Calculated properties

| Formula | Space group | Functional | Energy relative to the composition-weighted average of CuAlSSe and CuGaSSe in their I212121 forms [meV atom⁻¹] |
|---|---|---|---|
| Cu2AlGaS2Se2 | #5 | PBEsol+U | 1.129 |